NaAg2Br2I [No. 156], Ag(i)[0] defect, 24-atom supercell, elemental reference states
functional: MACE-MPA-0 (machine-learned potential)
ΔE_f: 0.80 eV

TiTa2Si6 [No. 21], (001) surface plane, film thickness 13.2 Å
functional: PBE
theoretical VBM–CBM gap: 0.00 eV